First-principles data

With HSE06 hybrid DFT, we obtain for a copper interstitial defect neighboring boron on the silicon site (Cu_i–B_Si) in α-quartz SiO2 (charge -1, spin 1/2, about C2 symmetry, nucleus: O with 2 Si at 1.60 to 1.71 Å, 2.57 Å from the atom with the most spin, mean of 2 alike) (remark: this charge is never the stable one) a net p spin on the atom (in its PAW sphere) of 0.112 electrons.